With HSE06, we obtain for CGeSi2 (P-4m2) (remark: doubtful: the cell and its end members may not have kept one structure) a mixing energy relative to SiC and SiGe in the F-43m structure of 468.9 meV atom⁻¹.

Calculations on CGe3Si4 (P-43m) with PET-OMat-S (machine-learned potential) yield a mixing energy relative to SiC and SiGe in the F-43m structure of 252.5 meV atom⁻¹.